DFT results

| Compound | Symmetry | System | Theory | Remark | Change in rigid work of separation per Mo atom relative to the pure crystal [eV] | Rigid-block cohesive strength estimated at the separation of maximum traction in r2SCAN [GPa] | Peak traction change Δσ_max/σ_max,0 relative to the pure crystal (estimated at the r²SCAN peak opening) [%] |
|---|---|---|---|---|---|---|---|
| iridium | Fm-3m, no. 225 | cleavage along a (111) plane doped with Mo at Ir sites, Mo areal density 3.91 nm⁻², i.e. 1 per 4 in-plane primitive cells, uncharged cell, interlayer spacing 2.22 Å at the cut | r²SCAN+rVV10 on r²SCAN geometries | not checked against measurements | 0.46 | 46.3 | 2.8 |